## CdAu2SiSeTe3 [Cm]
GGA-PBEsol results
formation energy: -0.09 eV per atom

## Pb2ZnSnTe4 (lead zinc tin telluride) [R-3m]
HSE results
formation energy: -0.34 eV per atom

## ZnSiN2 [R-3m]
r²SCAN results
remark: doubtful
lattice thermal conductivity along the c axis at 300 K: 6.626 W/(m K)

## Ta2NbMoC3 (tantalum niobium molybdenum carbide) [R3m]
GGA-PBEsol results
lowest optical phonon at the zone centre (negative if imaginary): 73.34 cm⁻¹
resistivity from phonons at 300 K (in the basal plane): 51.23 μΩ cm
resistivity from phonons at 300 K (along c): 75.40 μΩ cm
electron-phonon coupling constant λ: 0.556
electrons' mean free path at 300 K: 2.982 nm